According to transition-state theory on r2SCAN+rVV10, the reaction N-H* + N-SiH3* → (N)2SiH2* + H2 (later ligand exchange; following N-H* + SiH3(NiPr2) → N-SiH3* + HNiPr2; the grafted Si is bonded to one NH of the surface) on β-Si3N4(0001) with 6.0 NH2 and 6.0 NH per nm² (1.50 nm² cell) (remark: this method missed its lab check on barriers) has a log10 of the rate constant in s⁻¹ at 100 °C of -16.5, a log10 of the rate constant in s⁻¹ at 200 °C of -10.6, a log10 of the rate constant in s⁻¹ at 300 °C of -6.8 and a log10 of the rate constant in s⁻¹ at 400 °C of -4.1.
At the harmonic transition-state theory on optB88-vdW//rev-vdW-DF2 level, the reaction Ru(CH2CHCHCH2)(PhEt)* → Ru(cyclo[C(CHCH3)CHCHCHCHCH])(CH2CHCHCH2)* + H* on Ru(0001) (PhEt: ethylbenzene) (remark: the same calculation in rev-vdW-DF2 missed its lab check on barriers) shows a log10(k$_1$/s⁻¹), forward step, T = 200 °C of 8.5, a log10(k$_1$/s⁻¹), forward step, T = 300 °C of 9.4, a log10(k$_1$/s⁻¹), forward step, T = 400 °C of 10.0, a log10 of the reverse rate coefficient in s⁻¹ per surface site at 300 °C, for unit coverages of the reacting species of -1.0 and a log10 of the reactive sticking coefficient at 300 °C of 0.0.
At the r2SCAN+rVV10 level, tetrakis(dimethylamido)hafnium adsorbed on a full inhibitor layer of pyridine (bound by pyridine → C5H4N* + ½ H2; 4.6 per nm²), less one molecule per cell, on bare Mo(110) slab (1.54 nm² cell) shows a shortest hafnium–hydrogen distance, from the molecule to an inhibitor of 3.19 Å, a height of the precursor Hf atom above the topmost heavy atom of the undisturbed layer of 3.7 Å and a total Bader charge of the adsorbed molecule of 0.01 e.
At the r²SCAN level, a Ga atom (bonded to 5 O; 2.78 Å from the defect) at an O vacancy holding two H (charge 0; as two H on metals; the missing O was bonded to 3 Ga; nearest metals Ga at 1.8 Å, Ga at 2.0 Å, Ga at 2.4 Å, Ga at 2.8 Å and Zn at 3.2 Å) in a-In–Ga–Zn–O with cation ratio In:Ga:Zn = 1:4:1 (remark: not checked against measurements; a learned potential made the glass; with the core hole its sign may differ) shows an initial-state gallium 1s core-electron binding energy minus its mean value in the film without defects of 0.04 eV and an initial-state chemical shift of the Ga 1s XPS binding energy from the same atom's defect-free value of -0.12 eV.
According to r2SCAN+rVV10, the reaction Mg* + 2 Cl* + NMe3(g) → Mg vacancy + MgCl2(NMe3)(g) at a top Mg atom (originally bonded to 5 Cl) on MgCl2(10-14) (1.56 nm² cell) (remark: not checked against measurements) has a ΔE$_{rxn}$ per atom removed (overall reaction) of 1.97 eV.
At the a collision-limit estimate on ωB97M(2)//PBE0-D3(BJ) level, the gas-phase reaction RhCp(CO)(CNMe) → RhCp(CNMe) + CO (CNMe: methyl isocyanide) (remark: not checked against measurements; a ground state's spin is unsure) shows a log10 of the upper limit to the high-pressure-limit rate constant (s⁻¹) at 200 °C of -9.7, a log10 of the upper limit to the high-pressure-limit rate constant (s⁻¹) at 300 °C of -4.8 and a log10 of the upper limit to the high-pressure-limit rate constant (s⁻¹) at 400 °C of -1.3.
At the GGA-PBEsol level, h-BN-like Al$_{0.67}$Sc$_{0.33}$N with 25% Ga substitution on the cation sublattice, layers constrained to be planar (stress-free, one quasi-random Al20Sc16Ga12N48 cell) (remark: not checked against measurements) shows a total energy relative to the wurtzite structure of 105.8 meV per formula unit.
According to HSE06//r2SCAN+rVV10, the reaction HCl(g) → HCl(surface, split or whole) on GaN(0001) with every outermost Ga singly capped (OH:H$_2$O = 3:1), after adsorptive uptake of 7.6 HCl nm⁻² (1.05 nm² cell) (remark: not checked against measurements; a rebuilt layer, which a real surface needn't reach; the polar slab has an unscreened field; the starting surface has a lower form) has an average reaction energy from zero to this coverage of -0.88 eV and a ΔE$_r$ averaged over the coverage interval starting at 5.7 nm⁻² and ending at this coverage of 0.01 eV.
According to HSE, oxygen vacancy with incorporated nitrogen near the interface between amorphous HfO$_2$ and the amorphous InGa$_3$Zn$_2$O$_8$ beneath it (5.8 Å into the amorphous HfO2 from interface 1) (remark: one site in one model) has a total spin magnetic moment (q = -1) of 0.00 μ_B, a minimum bond length at the N atom (N–Hf bond), charge state -1 of 1.998 Å and a q$_{IAO}$(N), charge state -1 of -0.91 e.
At the r²SCAN level, Mo on Nb's site in B-Nb2O5 (space group C2/c) (remark: the spin is unsure) shows a local magnetic moment on the Mo atom in charge state -2, within its PAW sphere of 1.94 μ_B.
At the r2SCAN+rVV10 level, wurtzite GaN with Sc on 8.33% of the cation sites ((0001) film at -2% biaxial strain, one quasi-random Ga44Sc4N48 cell, single domain) (remark: not checked against measurements) shows an elastic constant C$_{11}$ of 368 GPa, an elastic constant C$_{12}$ of 165 GPa, an elastic constant C$_{13}$ of 118 GPa, an elastic constant C$_{33}$ of 400 GPa and an elastic constant C$_{44}$ of 84 GPa.
At the ωB97M-V//ωB97X-D3(BJ) level, the gas-phase reaction e + MoCl$_2$Br$_2$ → MoClBr$_2$ + Cl⁺ + 2e (remark: not checked against measurements) shows a thermochemical reaction threshold ΔE(0 K) of 16.32 eV.